ordered Ta0.75Nb0.25Cr2 (P-4m2) by BEEF-vdW (remark: doubtful: it includes the strain energy of another functional's geometry) => energy of mixing from TaCr2 and NbCr2 in the Fd-3m structure -0.275 meV/atom
TaPt3Ni (C2/c) by GGA-PBEsol => volume 14.5 Å³/atom
Mg3Sn5O8 (P4mm) by LDA (remark: doubtful: it includes the strain energy of another functional's geometry) => formation energy -1.91 eV/atom
PtGaGe (F-43m), Au dopant on a Pt site, 1 of 8 replaced by r²SCAN (remark: doubtful) => substitution energy 1.21 eV
Fe10Si, film with its surfaces parallel to the (100) planes, ~10 Å thick by r²SCAN => net magnetic moment 2.38 μB/atom
chi-WCo3, Ir dopant on a W site, 1 of 6 replaced by r²SCAN (remark: doubtful: it includes the strain energy of another functional's geometry) => substitution energy 0.31 eV
Ca2Cu4Zn3Al (P-4m2), neutral Zn vacancy defect (5-fold site), supercell of 30 atoms by r²SCAN => density of states within about 0.4 eV of the Fermi level 0.416 states/eV per atom
Y2PdAg (Fm-3m), Pb substituting for Ag, 25% Pb by HISS => density of states within about 0.4 eV of the Fermi level 0.524 states/eV per atom
VZn2Ga (P4/mmm) by BEEF-vdW => elastic constant C33 197.2 GPa, elastic constant C44 80.22 GPa, Poisson's ratio (Hill average) 0.234, longitudinal speed of sound in a polycrystal 5.383 km/s, transverse speed of sound in a polycrystal 3.172 km/s, elastic Debye temperature 430.6 K
FeV2O4 (Fd-3m) by HSE => largest spin moment on one atom 3.580 μB
Ti4SnSiN2 (P-6m2), C dopant on a N site, 1 of 8 replaced by LDA => density of states within about 0.4 eV of the Fermi level 0.559 states/eV per atom
MgY2O4 (Imma), neutral Mg vacancy defect, supercell of 28 atoms by PBE0 => net spin moment of the cell 2 μB, largest spin moment on one atom 0.428 μB
Pd3Au4Cu (C2/m), (010) surface, 6.0 Å film by EAM (force field) => surface energy 1.31 J/m2
PtTe2 (C2/m), 2D form, 2 monolayers by LDA => cleavage energy 0.44 J/m2
Mg2AgGaS4(100) (I-42m), 5.7 Å thick film by HSE => ionization energy 6.83 eV
Rb2K4Tl2SeCl7 (C2/m), close pair by HSE => computed widest gap near the Fermi level 3.083 eV, computed gap between filled and empty levels 0.995 eV, interaction energy of the pair (negative for attraction) -0.601 eV